* ZrSSe on SnSe$_{2}$ with the Se plane at the interface (Se-Zr-S upward), AbC CbA stacking, stacking sequence read from the bottom up, capital letters denote anions, lattice-matched by strain: HSE06-D3(BJ) on r²SCAN+rVV10 geometries (remark: not checked against measurements; sensitive to the layer spacing, which this method didn't relax) energy relative to AbC AcB stacking 108.64 meV per unit cell